Calculated properties

Q: What does r²SCAN give for the (10-10) surface of Y3Rh2Au3 (P-62m) (12.3 Å film)?
A: The surface energy σ is 1.53 J/m2.

Task: estimate the SOGGA result for the (0001) facet of iron zirconium germanide (Fe₆ZrGe₄) (No. 166) (13.1 Å thin film) (remark: not the ground state; doubtful: it includes the strain energy of another functional's geometry).
Answer: surface energy σ 1.95 J/m2

Task: estimate the PBEsol result for the (0 0 1) facet of rubidium sodium magnesium oxide (RbNaMgO₂) (No. 15) (9.3 Å thin film).
Answer: surface energy σ 0.73 J/m2

Q: What does r²SCAN give for the (100) surface of Sc2MoGa5 (I4mm) (9.2 Å film)?
A: The surface energy σ is 1.36 J/m2.

Q: What does MACE-MPA-0 (machine-learned potential) give for the (101̄0) facet of gold rhodium oxide (AuRhO₂) (No. 194) (8.0 Å thin film)?
A: The surface energy σ is 0.82 J/m2.

Task: estimate the HSE12s result for the (10-10) surface of Ti3Nb3Ge2Si (P-62m) (5.9 Å film) (remark: doubtful: it includes the strain energy of another functional's geometry).
Answer: surface energy σ 2.56 J/m2

Task: estimate the HSE12s result for the (1 1 0) facet of intermetallic MgScAu₂ (No. 225) (14.0 Å thin film) (remark: doubtful: it includes the strain energy of another functional's geometry).
Answer: surface energy σ 1.11 J/m2

Task: estimate the optB86b-vdW result for the (1 1 0) facet of scandium hafnium phosphide (ScHfP₂) (No. 141) (9.2 Å thin film) (remark: doubtful: it includes the strain energy of another functional's geometry).
Answer: surface energy σ 1.86 J/m2